DFT results

r²SCAN run on hexagonal Ti5Si3 (space group P63/mcm), migration of the Na interstitial finished: magnetic moment of Na at the transition state = 0.0 μ_B, relaxation volume ΔV_rel at the transition state = 18.1 Å^3, closest Na-Ti contact in the saddle-point configuration = 2.28 angstrom, closest Na-Si contact in the saddle-point configuration = 2.88 angstrom
transition-state theory on PBE0-D3(BJ) run on the gas-phase reaction Ir(hfac)(C2H4)2 + H2 → IrH(C2H4)2 + Hhfac, hfac: hexafluoroacetylacetonato (remark: not checked against measurements; the saddle lies below the separated products; oxidative addition wasn't searched) finished: log10(k′/s⁻¹), with k′ the pseudo-first-order rate constant at 100 Pa co-reactant and 200 °C = -5.5, log10(k′/s⁻¹), with k′ the pseudo-first-order rate constant at 100 Pa co-reactant and 300 °C = -3.7, log10(k′/s⁻¹), with k′ the pseudo-first-order rate constant at 100 Pa co-reactant and 400 °C = -2.5
HSE06 on r2SCAN geometries run on amorphous In-Ga-O with In:Ga = 3:1, O atom (bonded to 3 In; 3.48 Å from the defect) at an O vacancy holding one H (charge +1; as H on metal; the missing O was bonded to 2 In and 1 Ga; nearest metals Ga at 1.8 Å, In at 2.6 Å, In at 2.6 Å, Ga at 2.9 Å and In at 3.6 Å) (remark: such values missed their lab check; a learned potential made the glass) finished: nuclear quadrupole coupling constant C_Q of ¹⁷O = 5.75 MHz
r2SCAN+rVV10 run on 180° ferroelectric domain wall lying in the (21-30) plane of wurtzite CdSe, IDB*-type boundary kinked every 2½ cells, advancing by displacement of its kinks, biaxially strained by -3% in the plane normal to the polar axis (remark: this method missed its lab check) finished: excess length normal to the domain wall = 14 pm